Calculated properties

| compound | case | theory | remark | result |
|---|---|---|---|---|
| M-phase (P21/c) Hf$_{0.5}$Zr$_{0.5}$O$_{2}$ (010) film with 6 layers of metal ions and vacuum on both sides | hafnium and zirconium occupying alternate planes, 2 HF added to each face of the 27 Å² cell | PBEsol on r²SCAN+rVV10 geometries | not checked against measurements; sensitive to the arrangement of H | magnitude of the difference between its faces' vacuum levels 0.00 eV |
| β-ZrF4(-111) | reaction Zr(CH3)* + F* + CH4(g) → Zr(CH3)2* + HF(g) at a top Zr atom (originally bonded to 6 F), 1.80 nm² cell | r²SCAN+rVV10 | not checked against measurements | reaction energy of the ligand's uptake 2.94 eV |